compound	case	functional	remark	result
amorphous In-Zn oxide (In:Zn = 1:5)	In atom (bonded to 4 O; 3.19 Å from the defect) at interstitial H (charge -1; as H on metal; nearest metals In at 1.8 Å, Zn at 2.7 Å, In at 2.8 Å, Zn at 2.9 Å and Zn at 2.9 Å)	r²SCAN	such values missed their lab check, which had only other elements; a learned potential made the glass; usually not the lowest form at this charge; includes a lasting rearrangement of the glass	¹¹⁵In quadrupole coupling C_Q (eQV_zz/h) -168 MHz; asymmetry parameter of the nuclear quadrupole interaction 0.88
non-crystalline In–Ga–Zn oxide with [In]:[Ga]:[Zn] = 10:1:1	In atom (bonded to 6 O; 2.90 Å from the defect) at interstitial H (charge +1; as a hydroxyl; nearest metals Ga at 2.4 Å, In at 2.6 Å, In at 2.8 Å, In at 2.9 Å and Zn at 3.2 Å)	r²SCAN	such values missed their lab check, which had only other elements; a learned potential made the glass; includes a lasting rearrangement of the glass	¹¹⁵In quadrupole coupling C_Q (eQV_zz/h) 191 MHz; asymmetry parameter of the nuclear quadrupole interaction 0.50
non-crystalline In–Ga–Zn oxide with [In]:[Ga]:[Zn] = 1:1:2	In atom (bonded to 5 O; 2.83 Å from the defect) at interstitial H (charge +1; as a hydroxyl; nearest metals Ga at 2.5 Å, Zn at 2.6 Å, Ga at 2.7 Å, In at 2.7 Å and In at 2.8 Å)	LAK on r²SCAN geometries	such values missed their lab check, which had only other elements; a learned potential made the glass; includes a lasting rearrangement of the glass	¹¹⁵In quadrupole coupling C_Q (eQV_zz/h) 219 MHz
am-In2O3	In atom (bonded to 6 O; 3.44 Å from the defect) at an O vacancy with one H 2.8 Å away (charge -1; as H on metal; the missing O was bonded to 4 In; the metals nearest to the vacant site are In at 1.8 Å, In at 2.1 Å, In at 2.1 Å, In at 2.6 Å and In at 3.7 Å)	r²SCAN	such values missed their lab check, which had only other elements; a learned potential made the glass; it may ionize in a larger cell; metals trap two of the electrons, and in HSE06 such forms are almost never as stable as charge +1	¹¹⁵In quadrupole coupling C_Q (eQV_zz/h) 182 MHz; asymmetry parameter of the nuclear quadrupole interaction 0.40